DFT results

When Ag₄Hf₃S₈ in P4₃32 is calculated with HSE06, the calculated smallest valence-to-conduction band separation at the same k-point is 2.29 eV. When Ca₂YAsSe₂ in Immm (bands: hse06, direction: fastest, kelvin: 300, field: 100, length: 50) is calculated with ensemble Monte Carlo (on r2SCAN's valleys corrected by HSE06) (remark: still rising where the simulation ends), the electron vd,max is 1.15 10⁷ cm/s.